Simulation summary

AlGeO3 [P-31m] by DSH+SOC => computed smallest valence-to-conduction band gap at the same k-point 6.700 eV
Ca1 Cd1 H1 P1 [P6_3mc] by GW (G0W0 from HSE06) => computed smallest valence-to-conduction band gap at the same k-point 2.702 eV
Mo3 S4 Se1 Te1 [Cm], at 4 GPa by HISS => computed smallest valence-to-conduction band gap at the same k-point 1.934 eV
hafnium titanium selenide (Hf2TiSe6) [R-3], -1.5% biaxial strain in the (0001) plane by HSE06+D3(BJ) => computed smallest valence-to-conduction band gap at the same k-point 1.230 eV, strain energy 5.162 meV atom⁻¹, mean in-plane stress σ_∥ (positive = tensile) -2.493 GPa